{"compound": "orthorhombic Cs5P2Br2", "space_group": "Cmce, orthorhombic", "method": "HSE06", "calculated energy band gap [eV]": 0.60}
{"compound": "PdSi2", "space_group": "Fm-3m", "method": "r2SCAN", "calculated energy band gap [eV]": 0.00}
{"compound": "Al2O3", "space_group": "Pnnm", "experiment": "Al2O3 (phase not stated): band gap 8.8 eV", "method": "HSE06", "calculated energy band gap [eV]": 5.22}
{"compound": "orthorhombic V2RhIr5", "space_group": "Amm2, orthorhombic", "method": "r2SCAN", "calculated energy band gap [eV]": 0.00}